Simulation summary

Formula	Symmetry	Case	Method	Result	observed
O<sub>2</sub>Sn (001) surface	Fd-3m	4.5 Å film	HSE06@PBE	theoretical E<sub>gap</sub> 2.8 eV	bulk O2Sn (rutile, P42/mnm): band gap 3.5 eV
Y3CoAl3Sn2	P-62m	(10-10) surface, 18.6 Å film	rMS-RPBEl	work function Φ 3.4 eV	-
Hf<sub>4</sub>InSn (101) surface	P4/mcc	4.3 Å film	DFT (r2SCAN)	density of states within about 0.2 eV of the Fermi energy 1.266 states/eV per atom	-
CrPt<sub>5</sub>	Amm2	Mn<sub>Cr</sub>, 1 in 6	DFT (PBEsol)	density of states within about 0.4 eV of the Fermi energy 1.304 states/eV per atom; spin polarisation near the Fermi level -3.90 %; total spin moment m<sub>s</sub> of the cell 2.383 μ_B; maximum spin magnetic moment on a single atom 3.714 μ_B	-